Computed values

Task: estimate the PBEsol+D3(BJ) result for AlBi2Ga3P2 [C2].
Answer: mixing enthalpy with respect to I-42d Al2PBi and I-42d Ga2PBi 2.158 meV per atom